Calculated properties

| compound | space group | system | method | result |
|---|---|---|---|---|
| hexagonal Ga2PBr | P-6m2 | - | r²SCAN | calculated min. direct gap 1.103 eV |
| monoclinic Al5CuCo | Cm | - | r²SCAN | mean Co-site bond distance (CN = 11) 2.548 Å |
| Zn4GeSi3Sb8 | P-4 | - | MACE-MPA-0+D3(BJ) (machine-learned potential) | Voigt–Reuss–Hill shear modulus 17.86 GPa; Young's modulus (Voigt–Reuss–Hill average) 48.59 GPa; C11 71.02 GPa; C12 52.60 GPa; C13 51.32 GPa; C33 69.09 GPa |
| indium(II) sulfide (InS) | - | free-standing 2D crystal, εyy = +1.5%, other strain components zero, y in-plane and ⊥ shortest lattice vector | PBEsol | electron band mass 0.23 m_e |